DFT results

a metal-ferroelectric-metal stack of (001)-oriented P4mm PbTiO3 and Pt(001) electrodes at zero bias (17 cation planes thick, ending in TiO2, fcc Pt strained to fit the film, abrupt single-domain model, with Al in place of all the outermost cations at its top interface, polarized toward the top interface) was studied in RPBE on r2SCAN+rVV10 geometries (remark: not checked against measurements; carriers spilled into the film in r2SCAN+rVV10, so barriers and fields reflect a pinned band edge, not the interface), where its E_z in the film (+z along the out-of-plane polarization) equals -2.5 MV/cm.
Within rev-vdW-DF2, the reaction Al(CH3)3Cl* → Al(CH3)3* + Cl* on Al/Cu-terminated θ-CuAl2(101) (remark: this method missed its lab check; only an estimate, as no saddle converged) is found to have an E_a from the adsorbed reactant of 0.16 eV.
the reaction CH3CCH3* → CH3CCH2* + H* on Al-terminated NiAl(100) was studied in rev-vdW-DF2 (remark: this method missed its lab check), where its E_a from the adsorbed reactant equals 0.96 eV.
Within ωB97M-V/C-PCM//B3LYP-D4, the aqueous cleavage of the Si-O bond of Si(OH)3-OGe(OH)3 (a cluster model of SiGe's oxide) by HO2⁻ (keeping its O-O bond) (3 further explicit waters, etchant at 1 mol/L, associative path) (remark: this method missed its lab check) is found to have a maximum Gibbs energy rise from the reactants or any minimum to a later transition state at 25 °C of 54.0 kJ/mol and a per-bond log10 TST rate (rate in s⁻¹) for 1 M etchant at T = 25 °C of 3.3.
a 180° domain wall of (010) orientation in HfO2 in its polar orthorhombic Pca2_1 structure (with the tetragonal pattern reversed and the polar layers in register, which is locally Pbca, at +2% biaxial strain across the polar axis) was studied in LDA on r2SCAN+rVV10 geometries (remark: not checked against measurements), where its γ_DW equals -4.2 mJ/m².
the reaction Rh(EtCp)(cod)* + O* → Rh(cyclo[C(CHCH3)CHCHCHCH])(cod)* + OH* on Rh(211) precovered with 7.9 O per nm² (1.78 nm² cell, cod: 1,5-cyclooctadiene) was studied in harmonic transition-state theory on RPBE//rev-vdW-DF2 (remark: the layer rearranges into a higher form than its reference, and a lower one may exist; may be too fast, as any rise to the separated fragments isn't counted), where its log10 of the forward rate constant in s⁻¹ at 200 °C, per site at unit coverages equals -14.1, its log10 of the forward rate constant in s⁻¹ at 300 °C, per site at unit coverages equals -9.6 and its log10 of the forward rate constant in s⁻¹ at 400 °C, per site at unit coverages equals -6.3.
the reaction Zn(C2H5)* + H* → Zn* + C2H6* on Pt(111) was studied in rev-vdW-DF2, where its d_TS(Zn-C), breaking bond equals 2.15 Å, its C-H bond length in the transition state (forming bond) equals 1.61 Å, its abs(ν_imag) at the TS, rigid slab equals 913 cm-1, its net atomic Bader charges summed over the adsorbate in the transition state equals 0.66 e and its ZPVE correction to the forward barrier height equals -0.01 eV.
a gallium vacancy near the interface of Si3N4 with the two polar faces of Al0.25Ga0.75N (5.8 Å into the Al0.25Ga0.75N from interface 1, the metal face, (0001), of Al0.25Ga0.75N against Si3N4, at a site bonded to 4 N) was studied in HSE06 (remark: one site in one model; shallow levels aren't counted; the defect moves or rebonds away from this site), where its lowest-energy charge state with the Fermi level at the Al0.25Ga0.75N valence band edge equals 4 e and its q(E_F = E_CBM), Al0.25Ga0.75N equals -3 e.
The reaction Si-C + H2 → Si-H + H-C of one molecule with one Si-C bond in amorphous SiCN:H with a hydrogen content of 21 at.% (simulation cell Si46N32C26H28) (at one 1.91 Å bond picked as typical, with the attacked Si bonded to 2 N and 2 C, and the leaving C to 1 H and 3 Si at angles of 97°, 112° and 127° to the bond) was studied in r2SCAN+rVV10 (remark: this method missed its lab check on reaction energies; the glass is a bond-switching model; this glass's gap and easiest reactions may be those of defects), where its reaction energy ΔE referenced to the isolated molecule and the bare glass, negative if favorable equals 1.70 eV.
Within r2SCAN, an In atom (bonded to 5 O; 3.29 Å from the defect) at an O vacancy holding two H (charge +2; as one H on metal and a hydroxyl; the missing O was bonded to 1 In, 1 Ga and 1 Zn; nearest metals Ga at 1.7 Å, In at 2.3 Å, Zn at 2.4 Å, In at 3.3 Å and Zn at 3.4 Å) in amorphous InGaZnO_x (In/Ga/Zn molar ratio 2/1/2) (remark: not checked against measurements; a learned potential made the glass; without the cell's charged background, about 0.2 eV higher per unit of positive charge; with the core hole its sign may differ) is found to have an initial-state In 1s core-level shift (CLS) from the mean In binding energy in the defect-free film of -0.12 eV and a ΔE_B(In 1s, initial state) with respect to the same site in the defect-free cell of 0.08 eV.
Within rev-vdW-DF2, CH3O on CO-precovered Mo(321) (9.0 CO/nm²) (1.11 nm² cell) (remark: the layer has a lower arrangement that the search missed; the search may have missed a lower arrangement of the layer) is found to have a shortest interfacial O–Mo bond, adsorbate O to surface Mo of 2.09 Å, an intramolecular C–H bond length of the adsorbed species of 1.10 Å and an intramolecular C–O bond length of the adsorbed species of 1.45 Å.
Within r2SCAN, an N dangling bond (backed by two Si) with added CH3 near the interface of nitrided SiO2 on Si(001) (2.0 Å into the amorphous SiO2 from interface 2) (remark: one site in one model; the site was built around H, so may be tight; a lower structure may be missing; not checked against measurements) is found to have a passivation reaction energy (negative if exothermic) exchanging atoms with graphite and H2 molecules (Fermi level at mid-gap of Si) of -0.56 eV and an energy of passivation by CH4 with elimination of 1/2 H2 (E_F midway between the Si VBM and CBM, negative if exothermic) of 0.68 eV.
Within HISS, a-HfO2/a-SiO2 interface with a nearby oxygen vacancy (0.8 Å into the amorphous SiO2 from interface 1) (remark: one site in one model; one charge is only metastable; a lower state of another sort isn't counted; the same calculation in HSE06 missed its lab check) is found to have a (0/-2) charge transition level above the a-HfO2 VBM of 6.47 eV.
Within RPBE, interstitial F at the coincidence interface of Al3Sc(111) with Si-terminated 3C-SiC(111) (one solute atom per 1.16 nm², matched at 4:13 surface cells, rotated by 13.9°, SiC strained by 4.1% and 4.1%) (remark: the same calculation in r2SCAN missed its lab check; an idealized interface, with no sites tried inside the SiC; the conductor would break within itself first; includes a transfer of charge that parted faces wouldn't have) is found to have a Rice-Wang ΔW_sep per solute, solute retained on the cleaved SiC surface (< 0 embrittling) of -2.69 eV.
Within r2SCAN, germanium dangling bond with two Ge neighbors and one O neighbor, near the interface between Ge(001) and Al2O3 (0.3 Å into the Ge from interface 2, the lower (001) face of Ge against Al2O3, total charge 0, reaction: Ge-H + HF → Ge-F + H2) (remark: one path at one site in one model; the products have a lower arrangement; not checked against measurements) is found to have a final-state energy relative to the isolated neutral passivated site and gas-phase HF of 0.76 eV.
Vacancy-mediated Li diffusion in hexagonal Al1 N1 Ti2 (space group P63/mmc, no. 194) (on Al's site, paired with a vacancy of Al) was studied in PBEsol on r2SCAN geometries (remark: not checked against measurements), where its solute–vacancy binding energy (positive = attractive) equals -0.07 eV.